{"formula": "Au13Ag3", "sg": "Amm2, #38", "case": "neutral Ag-on-Au antisite (site 7 of 7), Au-rich limit, 32-atom supercell", "xc": "HSE06", "remark": "doubtful: it includes the strain energy of another functional's geometry", "energy of formation [eV]": 0.07}
{"formula": "BeZn2S3", "sg": "Imm2, #44", "xc": "HSE06", "lattice parameter a [Å]": 3.685, "length of lattice vector b [Å]": 11.08, "unit cell dimension c [Å]": 5.263, "mass per unit volume [g/cm3]": 3.648, "avg. NN distance rNN [Å]": 2.188, "closest atom–atom distance [Å]": 2.100}
{"formula": "TiNi12", "sg": "I4/mmm, #139", "case": "neutral Ni vacancy (12-fold site), calculated in a cell of 26 atoms", "xc": "PBEsol", "DOS within ~0.4 eV of EF [states/eV per atom]": 1.592, "spin polarization ratio near the Fermi energy [%]": -40.57, "net magnetic moment of the simulation cell (spin only) [μB]": 8.736, "maximum site-projected spin moment [μB]": 0.574}
{"formula": "Y2IrPd3Ga4", "sg": "P-4m2, #115", "case": "Si substitutional on Ga (site 2 of 3), 1 of 12 replaced", "xc": "r²SCAN+SOC", "DOS within ~0.4 eV of EF [states/eV per atom]": 0.499}
{"formula": "MoPt2Si2Ge(010) surface", "sg": "Pmc21, #26", "case": "9.3 Å thick film", "xc": "r2SCAN", "specific surface energy [J m-2]": 2.55}
{"formula": "ordered Mo0.5W0.5Pt", "sg": "C2/m, #12", "xc": "WC", "calculated band gap Eg [eV]": 0.00}
{"formula": "RbHS(11-20) surface", "sg": "R3m, #160", "case": "7.7 Å thick film", "xc": "r2SCAN", "ionisation energy [eV]": 4.72}
{"formula": "La2BiO2", "sg": "I4/mmm, #139", "case": "Nb substitutional on La, 1 of 10 replaced", "xc": "r2SCAN", "ΔE_sub [eV]": 4.15}
{"formula": "TlMnAlF6", "sg": "P312", "xc": "PBEsol+DMFT", "largest paramagnetic-state d-shell local moment at long times [μB]": 4.920, "max. instantaneous d moment [μB]": 4.928}
{"formula": "Hf2CN", "sg": "R3m, #160", "case": "neutral C vacancy, pure-element reservoirs, 28-atom supercell", "xc": "r2SCAN", "energy of formation [eV]": 2.47}
{"formula": "ordered Sc0.4In0.4Ga0.2N", "sg": "C2/m, #12", "xc": "PBEsol", "enthalpy of formation [eV atom⁻¹]": -0.74}
{"formula": "HfMnIr2(110) surface", "sg": "Fm-3m, #225", "case": "4.4 Å thick film", "xc": "r2SCAN", "WF [eV]": 4.29}
{"formula": "Pd2Ni3", "sg": "R-3m", "xc": "EAM (force field)", "elastic stiffness coefficient c44 [GPa]": 48.11, "ν_VRH": 0.340, "longitudinal wave speed cL in a polycrystal [km/s]": 4.693, "transverse sound velocity vt of the polycrystalline aggregate [km/s]": 2.314, "Debye temperature from elastic constants [K]": 331.0}
{"formula": "Cd2Mg5ZnTe8", "sg": "Amm2", "xc": "LDA", "remark": "doubtful: it includes the strain energy of another functional's geometry", "energy of mixing ΔE_mix (reference states: CdZn3Te4 and CdMg3Te4, both in space group Pmm2) [meV atom⁻¹]": 5.690}
{"formula": "CaPb2SnTe4", "sg": "P2/m", "xc": "r2SCAN", "remark": "doubtful", "orientationally averaged effective hole mass (harmonic average) [m_e]": 0.093}
{"formula": "In5N2AsSb2", "sg": "Cm, #8", "xc": "PBEsol", "remark": "without LO-TO splitting", "ω_max(Γ) [cm^-1]": 506}
{"formula": "Ba3FeTa2O9", "sg": "P-3m1, #164", "case": "neutral Fe-on-Ta antisite, pure-element reservoirs, 30-atom supercell", "xc": "optB88-vdW", "remark": "doubtful: it includes the strain energy of another functional's geometry", "energy of formation [eV]": 5.73}
{"formula": "In3S4", "sg": "I41/amd, #141", "case": "Ru substitutional on In (6-fold site), 1 of 12 replaced", "xc": "PBEsol", "DOS within ~0.4 eV of EF [states/eV per atom]": 0.151}
{"formula": "Sc3HfCu2", "sg": "P4/mmm, #123", "xc": "PBEsol", "DOS within ~0.4 eV of EF [states/eV per atom]": 1.004}
{"formula": "Y2PdSe", "sg": "R-3m", "case": "(11-20) surface, 5.9 Å film", "xc": "TM", "WF [eV]": 3.20}
{"formula": "Zr5Pt3", "sg": "P63/mcm, #193", "case": "Mo substitutional on Zr (8-fold site), 1 of 20 replaced", "xc": "HSE06", "ΔE_sub [eV]": 0.41}
{"formula": "ordered Hf0.4Zr0.4Ti0.2N(110) surface", "sg": "I4mm, #107", "case": "9.0 Å thick film", "xc": "PET-OMat-S (machine-learned potential)", "specific surface energy [J m-2]": 1.09}
{"formula": "alpha-NiMoO4", "sg": "C2/m", "case": "W substituting for Mo (site 1 of 2), 1 in 4", "xc": "optB88-vdW", "net magnetic moment of the simulation cell (spin only) [μB]": 8, "maximum site-projected spin moment [μB]": 1.547}
{"formula": "In3Se2", "sg": "R-3m", "xc": "r2SCAN", "DOS within ~0.2 eV of EF [states/eV per atom]": 0.236}